DFT results

NbV4N2 [C2/m]; DFT (r2SCAN); PDOS(EF) of niobium 4d orbitals per eV per atom of Nb: 0.78; PDOS(EF) of vanadium 3d orbitals per eV per atom of V: 0.91; PDOS(EF) of nitrogen 2p orbitals per eV per atom of N: 0.076
cubic RuIn4 [#229]; DFT (r2SCAN); PDOS(EF) of ruthenium 4d orbitals per eV per atom of Ru: 0.99; PDOS(EF) of indium 5s orbitals per eV per atom of In: 0.042; PDOS(EF) of indium 5p orbitals per eV per atom of In: 0.42
hexagonal Y5Bi3 [#193]; r2SCAN+rVV10; PDOS(EF) of yttrium 4d orbitals per eV per atom of Y: 0.86; PDOS(EF) of bismuth 6s orbitals per eV per atom of Bi: 0.006; PDOS(EF) of bismuth 6p orbitals per eV per atom of Bi: 0.067
Ho5Au2Bi [I4/mcm]; DFT (r2SCAN); PDOS(EF) of holmium 5d orbitals per eV per atom of Ho: 0.92; PDOS(EF) of gold 5d orbitals per eV per atom of Au: 0.075; PDOS(EF) of bismuth 6s orbitals per eV per atom of Bi: 0.015; PDOS(EF) of bismuth 6p orbitals per eV per atom of Bi: 0.19
orthorhombic NiRhB [#43]; DFT (r2SCAN); PDOS(EF) of nickel 3d orbitals per eV per atom of Ni: 0.82; PDOS(EF) of rhodium 4d orbitals per eV per atom of Rh: 0.49; PDOS(EF) of boron 2p orbitals per eV per atom of B: 0.085
trigonal MnPdIrO6 [#163]; r2SCAN+U; PDOS(EF) of manganese 3d orbitals per eV per atom of Mn: 0.25; PDOS(EF) of palladium 4d orbitals per eV per atom of Pd: 0.12; PDOS(EF) of iridium 5d orbitals per eV per atom of Ir: 0.30; PDOS(EF) of oxygen 2p orbitals per eV per atom of O: 0.11
tetragonal MgVZn6 [#123]; DFT (r2SCAN); PDOS(EF) of vanadium 3d orbitals per eV per atom of V: 0.86; PDOS(EF) of zinc 3d orbitals per eV per atom of Zn: 0.007
La2PdAs [Cmcm]; r2SCAN+rVV10; PDOS(EF) of lanthanum 5d orbitals per eV per atom of La: 0.99; PDOS(EF) of lanthanum 4f orbitals per eV per atom of La: 0.066; PDOS(EF) of palladium 4d orbitals per eV per atom of Pd: 0.11; PDOS(EF) of arsenic 4s orbitals per eV per atom of As: 0.006; PDOS(EF) of arsenic 4p orbitals per eV per atom of As: 0.064